Calculated properties

[GGA-PBEsol] Ba3Hf2SnO9 (barium hafnium tin oxide) in No. 123: volume = 14.2 Å^3/atom
[optB88-vdW] WReS4 (tungsten rhenium sulfide) in No. 187, at 1.5 GPa: DOS within ~0.2 eV of E_F = 0.633 states/eV per atom
[PET-OMat-S (machine-learned potential)] FeMnO3 (iron manganese oxide) in No. 148: lowest zone-center optical phonon frequency (negative if imaginary) = -375.2 cm^-1
[LDA] RuNi in R-3m: crystal density = 11.26 g/cm³, mean nearest-neighbour (NN) spacing = 2.538 Å, a = 2.571 Å, c lattice constant = 12.35 Å, mean Ru-site bond distance (CN = 12) = 2.555 Å
[GGA-PBE] In2Ga2N3As in No. 8: density of states at the Fermi level = 0.120 states/eV per atom
[PBE+D3(BJ)] 1T-TiSe2, at 4.5 GPa: DOS within ~0.2 eV of E_F = 0.317 states/eV per atom, average Fermi velocity = 4.729 10⁵ m/s
[BLYP] ordered In0.25Ga0.75P0.5As0.5 in No. 25, +1% biaxial strain in the (001) plane, other dimensions held: average electron effective mass = 0.04 m_0
[EAM (force field)] intermetallic Pt3Pd in No. 65, -0.5% uniaxial strain along [100]: volume = 14.9 Å^3/atom
[r²SCAN] Y2Lu5GaN8 (yttrium lutetium gallium nitride) in No. 123: volume = 13.3 Å^3/atom
[EAM (force field)] intermetallic Co4Cu3Al7 in No. 156 (remark: doubtful: it relaxed to a cell whose proportions differ from the given one's by over 8%): incompressibility = 81 GPa
[r2SCAN+D3(BJ)] Mg2CdSn5O8 (magnesium cadmium tin oxide) in No. 6: ΔH_f = -1.67 eV per atom
[revPBE] CoFe3B4 (cobalt iron boride) in No. 6 (remark: doubtful: it includes the strain energy of another functional's geometry): ΔH_f = -0.32 eV per atom
[SCAN] Si3CSn2 in No. 156, +4.5% biaxial strain in the (0001) plane: calculated band-gap energy = 0.00 eV
[Stillinger-Weber (force field)] ordered Cd0.8Zn0.2Te in No. 44: volume = 32.8 Å^3/atom
[SCAN] CdZnO2 in P3m1: direction-averaged hole mass m_h (harmonic mean) = 0.250 m_0
[r2SCAN+rVV10] PbF2 (lead fluoride) in No. 225: lowest zone-center optical phonon frequency (negative if imaginary) = 123.3 cm^-1